Computed values

- rhombohedral Sc<sub>7</sub>CBr<sub>12</sub> (R3), sulfur replacing bromine (site 3 of 4), 1 in 24: r2SCAN electronic DOS in a window of about ±0.4 eV centered on the Fermi energy 0.412 states/eV per atom
- cubic Al<sub>2</sub>Sc<sub>6</sub>O (Fm-3m), carbon replacing oxygen, 1 in 4: HSE06 electronic DOS in a window of about ±0.4 eV centered on the Fermi energy 0.771 states/eV per atom